cubic ZnS (F4̄3m, no. 216), 3-layer microtwin on (111), both faces together by HSE06 on r2SCAN geometries → potential energy offset for electrons across the fault, cation-face side minus anion-face side 0.029 eV
cubic BN (F4̄3m, no. 216), intrinsic stacking fault (ISF) on (111), under 3% tensile strain along the plane's normal, counting the work against that constant stress by PBEsol on r2SCAN geometries → potential energy offset for electrons across the fault, cation-face side minus anion-face side 0.076 eV
ZnSe (F-43m), intrinsic stacking fault on (111) by LDA on r2SCAN geometries → potential energy offset for electrons across the fault, cation-face side minus anion-face side 0.001 eV
cubic GaP (F4̄3m, no. 216), intrinsic stacking fault (ISF) on (111) by PBEsol on r2SCAN geometries → potential energy offset for electrons across the fault, cation-face side minus anion-face side -0.012 eV
CdS (P63mc), I1 stacking fault on (0001), under 2% compressive biaxial strain in the plane by HSE06 on r2SCAN geometries → potential energy offset for electrons across the fault, cation-face side minus anion-face side -0.026 eV
hexagonal SiC (P6₃mc, no. 186), (0001) I1 intrinsic stacking fault by PBEsol on r2SCAN geometries → potential energy offset for electrons across the fault, cation-face side minus anion-face side -0.125 eV
hexagonal GaN (P6₃mc, no. 186), I2-type BSF on (0001) by LDA on r2SCAN geometries → potential energy offset for electrons across the fault, cation-face side minus anion-face side -0.178 eV
cubic GaSb (F4̄3m, no. 216), (111) lamella of four hexagonal-stacked layers, both faces together by LDA on r2SCAN geometries → potential energy offset for electrons across the fault, cation-face side minus anion-face side -0.041 eV
BeO (P63mc), I2 stacking fault on (0001), under 2% compressive biaxial strain in the plane by HSE06 on r2SCAN geometries → potential energy offset for electrons across the fault, cation-face side minus anion-face side -0.208 eV
ZnTe (F-43m), coherent twin boundary on (111), a rotation twin, under 2% tensile biaxial strain in the plane by LDA on r2SCAN geometries → potential energy offset for electrons across the fault, cation-face side minus anion-face side -0.009 eV
InN (P63mc), I2 stacking fault on (0001), under 2% compressive biaxial strain in the plane by LDA on r2SCAN geometries → potential energy offset for electrons across the fault, cation-face side minus anion-face side -0.116 eV
cubic InSb (F4̄3m, no. 216), coherent (111) twin boundary, a rotation twin, under 3% compressive strain along the plane's normal, counting the work against that constant stress by HSE06 on r2SCAN geometries → potential energy offset for electrons across the fault, cation-face side minus anion-face side 0.003 eV
cubic InP (F4̄3m, no. 216), intrinsic stacking fault (ISF) on (111), under 3% compressive strain along the plane's normal, counting the work against that constant stress by PBEsol on r2SCAN geometries → potential energy offset for electrons across the fault, cation-face side minus anion-face side 0.029 eV
cubic AlAs (F4̄3m, no. 216), intrinsic stacking fault (ISF) on (111), under 2% compressive biaxial strain in the plane by LDA on r2SCAN geometries → potential energy offset for electrons across the fault, cation-face side minus anion-face side 0.031 eV
InAs (P63mc), I1 stacking fault on (0001) by LDA on r2SCAN geometries → potential energy offset for electrons across the fault, cation-face side minus anion-face side -0.006 eV
cubic CdSe (F4̄3m, no. 216), (111) lamella of four hexagonal-stacked layers, both faces together by HSE06 on r2SCAN geometries → potential energy offset for electrons across the fault, cation-face side minus anion-face side 0.111 eV